First-principles data

crystal & symmetry & system & functional & result \\
\hline
triclinic FeN4(110) surface & P-1, No. 2 & thickness t = 3.6 Å & HSEsol & conduction band minimum below the vacuum level 4.23 eV \\
CaMg4Pd2 & P42/mnm & (001) surface, 4.4 Å film & GGA-PBEsol & surface formation energy 0.94 J/m^2 \\